{"formula": "Mn2CrSbS6", "sg": "Cm", "xc": "r2SCAN+rVV10", "volume [Å³/atom]": 19.9}